Computed values

formula	system	theory	remark	N 1s chemical shift referenced to N bonded to 2 C and W in gaseous bis(tert-butylimido)bis(dimethylamido)tungsten [eV]
amorphous Al2O3 surface with OH at an areal density of 7.2 nm⁻²	N atom (bonded to 2 C and W; accepting an H bond from O) of intact adsorbed W(NtBu)2(NMe2)2, surface concentration Γ = 0.45 nm⁻²	PBEsol ΔSCF on r2SCAN+rVV10 geometries	not checked against measurements; one small patch, and a learned potential made the glass; the surface is metastable, as it has a lower form; at best metastable, as a reacted form is lower	-0.52